Bi2 Cd1 O5 [Pbca, orthorhombic] / r²SCAN / magnetization M 0.0 μB per atom
Ba1 S3 Sn1 [Pnma, orthorhombic] / HSE / magnetization M 0.0 μB per atom
ordered CdSe0.75S0.25 [Pmn2_1, orthorhombic] / r²SCAN / magnetization M 0.0 μB per atom
Ba1 Hg2 Mg5 [Immm, orthorhombic] / r²SCAN / magnetization M 0.0 μB per atom
L12 Ni3Sn / r²SCAN / magnetization M 0.0 μB per atom
Cr3 K1 S5 [C2/m, monoclinic] / r²SCAN / magnetization M 0.0 μB per atom
Ge1 Na2 Te4 [P2_1/c, monoclinic] / HSEsol / magnetization M 0.0 μB per atom
Al1 K2 Na1 P2 [Ibam, orthorhombic] / r²SCAN / magnetization M 0.0 μB per atom